Calculated properties

| compound | symmetry | system | theory | remark | result |
|---|---|---|---|---|---|
| rhombohedral indium gallium zinc oxide (ZnInGaO4) | R3m | yttrium at the gallium position, ordered model, q = 0, defect density 1e20 cm⁻³, orientational average | r2SCAN + T-matrix and Boltzmann transport | this method missed its lab check; the real, disordered material conducts heat much less well | LTC at 300 K with a 20 nm boundary MFP 5.24 W/mK; LTC at 300 K with a 100 nm boundary MFP 9.11 W/mK; LTC at 300 K with a 1000 nm boundary MFP 15.5 W/mK |
| monoclinic HfO2 | P21/c | Os on Hf's site, net spin 0 μB at charge -2 and 1 μB at charge -3 | DD-r2SCAN | one charge is never the lowest (negative U) | ε(3-/2-) − E_v 5.46 eV; E_c − ε(3-/2-) 1.12 eV |
| NH2/NH-terminated β-Si3N4(0001) (6.0 NH2 nm⁻², 6.0 NH nm⁻²) | - | band of the N-H stretch of NH bonded to two Si (one mode per cell) at the reacting site before the step N-HfCl3* + NH3 → N-HfCl2(NH2)* + HCl (earlier: HfCl4 binds at N-H and loses Cl as HCl), slab model with a cell area of 1.5 nm² | GGA-PBEsol | - | average length of the bonds undergoing the stretching vibration 1.026 Å |
| clean (10-10) surface of AlN | - | O atom (bonded to H and O, and to Al of the surface) of intact adsorbed H2O2, surface concentration Γ = 1.08 nm⁻² | r2SCAN on r2SCAN+rVV10 geometries | at best metastable, as a reacted form is lower | net Bader charge of the oxygen atom in the ground state -0.89 e |
| zinc-blende ZnSe | - | hydrogen interstitial migration, path: the lowest for long-range travel, charge +1 | r²SCAN | it may have changed its form; not checked against measurements | activation energy for migration in the most favorable orientation, (001) biaxial strain of -2% 0.435 eV |
| amorphous indium gallium zinc oxide with an atomic ratio of In:Ga:Zn = 1:3:2 | - | O atom (neighbours Ga at 1.84 Å (which has 3 O), Ga at 1.92 Å (5 O), Zn at 2.12 Å (4 O), In at 2.58 Å (6 O); 3.24 Å from the defect) at an O vacancy (charge +1; the missing O was bonded to 2 Ga and 1 Zn; nearest metals Ga at 1.9 Å, Ga at 1.9 Å, Zn at 2.8 Å, Ga at 3.2 Å and Ga at 3.3 Å) | r²SCAN | not checked against measurements; a learned potential made the glass; this form is never the stable one in HSE06 | ¹⁷O a_iso -23.6 MHz; smallest-magnitude ¹⁷O A-tensor principal component -6.4 MHz; principal ¹⁷O HFCC (middle in magnitude) -6.7 MHz; principal ¹⁷O hyperfine coupling constant of largest magnitude -57.5 MHz |
| gas-phase reaction TaCl4(OiPr) → TaCl4 + OiPr | - | - | a collision-limit estimate on PBE0-D3(BJ) | not checked against measurements | log10 of an upper bound on the high-pressure rate constant in s⁻¹ at 200 °C -23.2; log10 of an upper bound on the high-pressure rate constant in s⁻¹ at 300 °C -15.7; log10 of an upper bound on the high-pressure rate constant in s⁻¹ at 400 °C -10.5 |
| elementary step MoO2Cl2* → MoO2Cl* + Cl* on O-covered Mo(110) with 6.2 preadsorbed O atoms per nm² | - | periodic surface cell of 1.12 square nanometres | rev-vdW-DF2 | this method missed its lab check on clean surfaces' barriers; the layer rearranges into a higher form than its reference, and a lower one may exist; no saddle, and the path may rise further | peak energy of the proposed reaction pathway with respect to the gaseous reactant -3.86 eV |
| aqueous Si-Si bond oxidation reaction SiH2(OH)-Si(SiH3)3 + H2O2 (cluster model of silicon) | - | 3 extra explicit H2O, [etchant] = 1 M, multistep oxidation pathway | r2SCAN-D4/SMD//B3LYP-D4 | this method missed its lab check; in ωB97M-V/SMD it lies below a neighboring minimum, so is no barrier from that side | Gibbs free energy of TS2 (2 H transfers) relative to the separated reactants at 25 °C 51.5 kJ/mol |
| diamond-cubic germanium | - | fluorine in an interstitial position, at the experimental lattice parameters, charge state -1 | r²SCAN | such values missed their lab check; one k-point can split like atoms by about 0.3 eV | initial-state Ge 2p core-level binding-energy shift relative to the perfect crystal, averaged over 4 atoms 2.4 Å from the defect center -0.28 eV; initial-state Ge 2p core-level binding-energy shift relative to the perfect crystal, averaged over 3 atoms 2.8 Å from the defect center -0.33 eV; initial-state Ge 2p core-level binding-energy shift relative to the perfect crystal, averaged over 3 atoms 2.9 Å from the defect center -0.31 eV; initial-state Ge 2p core-level binding-energy shift relative to the perfect crystal, averaged over 5 atoms 4.7 Å from the defect center -0.20 eV; initial-state ΔBE(Ge 2p) vs. defect-free crystal (single atom at r = 4.8 Å from defect center) -0.34 eV; initial-state Ge 2p core-level binding-energy shift relative to the perfect crystal, averaged over 3 atoms 4.9 Å from the defect center -0.34 eV |
| hexagonal ruthenium metal (Ru) | P63/mmc | randomly distributed N interstitials, concentration of 12.0 per 100 host sites | LDA on PBEsol geometries | - | N(E_F) 0.88 states/(eV atom) |
| (100) silicon substrate, originally bare with buckled dimers in a p(2×2) pattern, that has taken up 3.4 × 10¹⁴ HF/cm² | - | recoil ejection of F from the surface, outermost F atom with 1 F-Si bond to the surface, recoil along the outward surface normal, 1.18 nm² cell, 0 K | r²SCAN | Bader's method divides the host's own bonds unreliably | mean Bader charge on the bonded Si neighbors before the kick 0.78 e |
| layered hexagonal Al0.67Sc0.33N doped with 16.7 cat% Ga, held flat | - | Al24Sc16Ga8N48 SQS supercell, one configuration, coherent with wurtzite (0001) at -3% biaxial strain | r²SCAN | not checked against measurements | total energy difference with respect to the wurtzite-phase film 497.5 meV per formula unit |
| hydroxyl-terminated MgO(111) slab with 13.1 bridging OH per nm², modified by substituting Cl for 6.6 OH per nm² | - | removal of one surface atom as MgCl2(g), in-plane supercell area: 0.92 nm2 | rev-vdW-DF2//r2SCAN+rVV10 | not checked against measurements; an upper bound | removal energy at the easiest site found, with any ligands taken from the surface 2.98 eV |
| H-covered Si(001)-(2×1) whose reaction site has one Ga atom directly underneath | - | reaction H* + H* → H2(g) (recombinative desorption) at the two atoms of one dimer (Si-H and Si-H), 2.36 nm² simulation cell | transition-state theory on RPBE//r2SCAN+rVV10 | r2SCAN+rVV10 missed its lab check on barriers | log10(k/s⁻¹) at 400 °C -1.8; log10(k/s⁻¹) at 600 °C 1.6; log10(k/s⁻¹) at 800 °C 3.8; log10(k/s⁻¹) at 1000 °C 5.3 |
| gas-phase reaction YF → Y + F | - | - | ωB97M-V//PBE0-D3(BJ) | not checked against measurements | bond-breaking enthalpy at 298 K 668.2 kJ/mol; Gibbs free energy change of the reaction at 298 K and 1 bar 637 kJ/mol; Gibbs free energy change of the reaction at 500 K and 1 bar 615 kJ/mol; Gibbs free energy change of the reaction at 700 K and 1 bar 592 kJ/mol |
| NMe2Pr adsorbed on hydroxylated α-Al2O3(0001), with 15.3 bridging OH per nm² | - | molecular adsorption, coverage 0.73 nm⁻² | r2SCAN+rVV10 | not checked against measurements | ΔE_ads (negative means binding) -0.82 eV |
| H_i in a-In-Ga-Zn-O (In:Ga:Zn = 3:2:1) | - | - | DD-PBE0 | a learned potential made the glass; leaves out levels buried in the valence band | standard deviation over sites of the occupied Kohn-Sham level of H, charge -1 0.19 eV |
| CO2 on Cu(111) | - | - | rev-vdW-DF2 | - | length of the O–C bond in the adsorbed state 1.17 Å |
| wurtzite gallium(III) nitride | - | gold at the gallium position, chemical potentials referenced to the elemental phases | rev-vdW-DF2 with HSE06 band edges | not checked against measurements | defect formation energy at mid-gap 6.24 eV; lowest-formation-energy charge state at midgap 0.00 e |
| NbSi2(10-12) slab with one I atom substituted at the Nb site 4.1 Å below its Si-terminated surface | - | I shifts off the site during geometry optimization | r2SCAN+rVV10 on rescaled rev-vdW-DF2 geometries | the same calculation in rev-vdW-DF2 missed its lab check on pure metals; a host atom moved far off its site | I-for-Nb substitutional energy with μ(I) = E(HI, gas) − ½E(H2, gas) and μ(Nb) = E(solid Nb) per atom 6.58 eV |
| SiH2SiH2_ad → 2 SiH2_ad on Co/Si-terminated CoSi(100) | - | - | harmonic transition-state theory on r2SCAN+rVV10//rev-vdW-DF2 | the same calculation in rev-vdW-DF2 missed its lab check on barriers; the saddle has no imaginary mode on a rigid slab; the slab's lower magnetic state isn't used | base-10 logarithm of the forward reaction rate constant in s⁻¹ at 200 °C 5.1; base-10 logarithm of the forward reaction rate constant in s⁻¹ at 300 °C 6.5; base-10 logarithm of the forward reaction rate constant in s⁻¹ at 400 °C 7.5; log10 k_b (s⁻¹ per site, unit coverages) at 300 °C 7.4 |
| gaseous BCl(NH2)⁺ | - | singlet, cation of: amidochloroboron | ωB97X-D3(BJ) | - | net Hirshfeld charge on the B atom 0.48 e; net Hirshfeld charge on the Cl atom 0.25 e; Hirshfeld partial charge on the amido ligand 0.27 e |
| cubic tungsten (W) | Im-3m | W-site Zn at the energy barrier top for 1/2[1-11] shear on (110) | r²SCAN | not checked against measurements; the reference site may not be converged | segregation energy at the site closest to the fault plane (negative = bound) -0.806 eV; Δγ per 1% of sites (dilute random solution estimate) -36.8 mJ/m² |
| gaseous ZrEt | - | name: ethylzirconium | r2SCAN-D4//ωB97X-D3(BJ) | not checked against measurements | vertical detachment energy of the anion 0.71 eV |
| gaseous (bis(trimethylsilyl)amido)diethylindium (InEt2(hmds)) | - | N atom (bonded to 2 Si and In), isolated molecule | r2SCAN+rVV10 | - | bonded N–Si distance 1.71 Å; bonded N–In distance 2.12 Å |
| (111) face of bare silver | - | ordered monolayer of the thiol C4H10S (R-SH → RS* + ½ H2, R = butyl), areal density 5.56 nm⁻², 2-molecule supercell | r2SCAN+rVV10 on rev-vdW-DF2 geometries | not checked against measurements | bare-substrate work function 4.53 eV |
| the gas-phase dissociation InMe2(OSiH3) → InMe(OSiH3) + CH3 | - | - | PBE0-D3(BJ)//ωB97X-D3(BJ) | not checked against measurements | bond dissociation energy D_0 2.54 eV |
| zinc-blende indium(III) phosphide | - | fluorine at the phosphorus position, off-centre F configuration, q = +2, n_def = 1 × 10^20 cm^-3, phonon–electron scattering omitted | HSE06 (partly with r2SCAN force constants) + T-matrix and Boltzmann transport | the same calculation in r2SCAN missed its lab check on dopants that give free carriers; the defect's scattering is probably a little low; rough, as a distortion around the defect is nearly unstable | thermal conductivity (lattice part, 200 K) 20.2 W/mK; thermal conductivity (lattice part, 400 K) 12.8 W/mK; thermal conductivity (lattice part, 600 K) 9.51 W/mK |
| tetragonal (P42/nmc) Hf0.5Zr0.5O2 co-doped with Al on 6.25% and Ge on 3.12% of the cation sites, with compensating vacancies on 1.56% of the O sites | - | σ = 0, single SQS configuration, Zr15Hf14Al2GeO63 | LDA | the same calculation in r2SCAN+rVV10 missed its lab check; the tetragonal cell is distorted, and is tetragonal only on average | mean strain-clamped static permittivity, electronic plus ionic 27.7; smallest principal value of ε_r^S (static) 19.9; intermediate principal low-frequency dielectric constant at constant strain, ionic plus electronic 30.4; ε_max^S (static, largest principal value) 32.9 |
| L12 Al3Lu | Pm-3m | J ∥ [100] on (001), single crystal, Fuchs-Sondheimer-type diffuse surfaces with p = 0 | r2SCAN + a Boltzmann size-effect model | not checked against measurements; its bulk resistivity comes from a calculation that missed its lab check | ρ(295 K) of a square wire, w = h = 5 nm 38.8 μΩ·cm; ρ(295 K) of a square wire, w = h = 10 nm 22.6 μΩ·cm; ρ(295 K) of a square wire, w = h = 20 nm 14.4 μΩ·cm |
| layered hexagonal ZnO doped with 75 cat% Mg, held flat | - | σ = 0, single SQS configuration, Mg36Zn12O48 | r2SCAN+rVV10 | - | effective number of nearest neighbors of Mg 4.9; average length of bonds to Mg 2.033 Å; effective number of nearest neighbors of Zn 4.8; average length of bonds to Zn 2.048 Å; effective number of nearest neighbors of O 4.9; average length of bonds to O 2.037 Å |